[r2SCAN+rVV10] monoclinic As4Se2S3 (C2/c), (010) surface plane, outermost layer S, subsurface Se2S2, from the bulk band edges: E_vac − E_VBM = 5.15 eV